We ran GGA-PBEsol on Ta5Pd [P-1, No. 2] and found that its density of electronic states g(E) within roughly 0.4 eV on either side of the Fermi level is 0.769 states/eV per atom. We ran HISS on a (001) slab of Au2Ag8In [C2/m, No. 12] (6.2 Å film) (remark: doubtful: it includes the strain energy of another functional's geometry) and found that its E_surf is 1.06 J/m². We ran DD-RSH-CAM on Mg2ZnO3 [Ama2, No. 40] and found that its theoretical largest eigenvalue gap in the neighborhood of the Fermi level is 6.072 eV and its theoretical E_gap (HOMO-LUMO) is 6.072 eV. When a (001) slab of Co4Ni5 [I4/mmm, No. 139] (6.9 Å film) is calculated with HSE06 hybrid DFT (remark: doubtful: the run may have ended in a false, metastable or unconverged electronic or spin state), the vacuum work function is 4.31 eV. When the (10-10) surface of LaNi3Si2 [P63/mmc] (3.4 Å film) is calculated with r2SCAN meta-GGA, the density of electronic states g(E) within roughly 0.2 eV on either side of the Fermi level is 1.037 states/eV per atom. We ran HSE06 hybrid DFT on a (100) slab of V2O3 [C2/m, No. 12] (19.9 Å film) and found that its theoretical band gap is 0.00 eV. Measurements on bulk V2O3 (phase not stated) find a band gap of 0.66 eV (low-temperature insulating phase). When the (10-10) surface of LaAu2In [P63/mmc] (12.5 Å film) is calculated with GGA-PBEsol, the E_surf is 1.17 J/m². When a (100) slab of Ti2PtSi2 [P4/mbm, No. 127] (15.4 Å film) is calculated with GGA-PBEsol, the density of electronic states g(E) within roughly 0.2 eV on either side of the Fermi level is 0.717 states/eV per atom. We ran HSE06 hybrid DFT on a (100) slab of LaCu2GaGe [P4/nmm, No. 129] (8.4 Å film) and found that its density of electronic states g(E) within roughly 0.2 eV on either side of the Fermi level is 0.596 states/eV per atom. We ran MACE-MPA-0 (machine-learned potential) on Ca3Zn2Ga [P-3m1, No. 164] and found that its softest optical mode frequency at q = 0 (negative if unstable) is 56.91 cm-1. When ZrNb4Mn5 [P4/mmm, No. 123] is calculated with GGA-PBEsol, the heat of formation is -0.14 eV/atom. We ran HSE06 hybrid DFT on a (110) slab of Y5PtZn4 [P4/mmm, No. 123] (7.5 Å film) and found that its vacuum work function is 3.54 eV.